DFT results

A 2D form of Bi$_2$GeSTe$_3$ (uniaxial strain of +3% in the sheet plane, transverse to the shortest primitive vector) was studied in LAK (remark: doubtful), where its electron affinity equals 4.90 eV.
A sheet of WSTe (+0.5% biaxial strain in its plane) was studied in PBEsol (remark: doubtful), where its electron affinity equals 3.09 eV.
A 2D form of SSeZr (biaxially strained in plane by -1.5%) was studied in r2SCAN (remark: doubtful), where its electron affinity equals 5.15 eV.
A sheet of Bi2Sb2STe5 was studied in HSE06@PBE (remark: doubtful), where its electron affinity equals 4.50 eV.
Within HSE06@PBE, a 2D form of ordered InSe$_{0.75}$S$_{0.25}$ (biaxially strained in plane by +1.6%) (remark: doubtful) is found to have an electron affinity of 4.36 eV.
Within rSCAN, a 2D form of O$_4$PbSn$_3$ (uniaxial strain of -1.6% in the sheet plane, transverse to the shortest primitive vector) (remark: doubtful) is found to have an electron affinity of 2.82 eV.
A 2D form of Pt$_4$Se$_{10}$Sn was studied in PBEsol, where its electron affinity equals 4.44 eV.
A 2D form of bismuth chloride (BiCl$_3$) (biaxially strained in plane by -1.2%) was studied in PBEsol+D3, where its electron affinity equals 4.22 eV.
A sheet of GeSb2S4 was studied in r2SCAN (remark: doubtful), where its electron affinity equals 4.81 eV.
A 2D form of GaSb$_3$Se$_4$Te$_2$ was studied in PBEsol (remark: doubtful), where its electron affinity equals 4.67 eV.
A 2D form of BiS$_3$Sb was studied in PBE (remark: doubtful), where its electron affinity equals 5.34 eV.
A 2D form of ordered Hg$_{0.5}$Zn$_{0.5}$Cl$_2$ (uniaxial strain of +3% in the sheet plane, transverse to the shortest primitive vector) was studied in PBE, where its electron affinity equals 5.00 eV.
Within PBEsol, a 2D form of S$_6$Sn$_2$Ti is found to have an electron affinity of 6.27 eV.
Within r2SCAN, a 2D form of tin disulfide (SnS$_2$) is found to have an electron affinity of 5.15 eV.
A 2D form of antimony triselenide (Sb$_2$Se$_3$) (uniaxial strain ε$_{xx}$ = +2%, x ∥ shortest lattice vector) was studied in PBEsol, where its electron affinity equals 4.63 eV.
Within PBE, a 2D form of BiSbSnTe$_4$ (uniaxial strain of +1% in the sheet plane, transverse to the shortest primitive vector) is found to have an electron affinity of 4.45 eV.
Within r²SCAN+D3(BJ), a 2D form of SSe$_3$SiSn (biaxially strained in plane by +2.4%) (remark: doubtful) is found to have an electron affinity of 5.70 eV.
Within r2SCAN, a 2D form of Ge$_2$S$_5$Sc$_2$ is found to have an electron affinity of 5.01 eV.
Within HSE03, a 2D form of CrSnTe$_3$ is found to have an electron affinity of 4.32 eV.
A 2D form of Bi$_2$Sb$_4$Te$_9$ (biaxially strained in plane by -2%) was studied in rSCAN, where its electron affinity equals 4.08 eV.
Within PBEsol+SOC, a 2D form of SSeW (biaxially strained in plane by +0.8%) (remark: doubtful) is found to have an electron affinity of 3.48 eV.
A 2D form of titanium diselenide (TiSe$_2$) (fixed SnSe$_2$ cell) was studied in HSE06, where its electron affinity equals 5.15 eV.
A 2D form of Cl$_3$I$_3$PbTi (biaxially strained in plane by +1.6%) was studied in r²SCAN+rVV10 (remark: doubtful), where its electron affinity equals 5.11 eV.
A 2D form of Cl$_2$NPSn$_2$ was studied in r2SCAN (remark: doubtful), where its electron affinity equals 5.01 eV.